Simulation summary

TASK predicts that beta-HfB2O5 has a TASK-calculated energy separation between the lowest direct gap and the fundamental gap of 0.11 eV. TASK predicts that LaGeSe3 in #14 has a TASK-calculated energy separation between the lowest direct gap and the fundamental gap of 0.15 eV. TASK gives Ho3ScO6 in #148 (remark: 4f levels left out) a TASK-calculated energy separation between the lowest direct gap and the fundamental gap of 0.00 eV. TASK predicts that MgSnO3 (magnesium metastannate) in #161 has a TASK-calculated energy separation between the lowest direct gap and the fundamental gap of 0.13 eV. TASK gives GaAl4Sb5 in #44 a TASK-calculated energy separation between the lowest direct gap and the fundamental gap of 0.33 eV. TASK predicts that BaZnO2 (barium zinc oxide) in #152 has a TASK-calculated energy separation between the lowest direct gap and the fundamental gap of 0.02 eV. TASK gives Zr3SnO8 in #1 a TASK-calculated energy separation between the lowest direct gap and the fundamental gap of 0.02 eV. TASK predicts that cubic strontium titanium trioxide has a TASK-calculated energy separation between the lowest direct gap and the fundamental gap of 0.36 eV.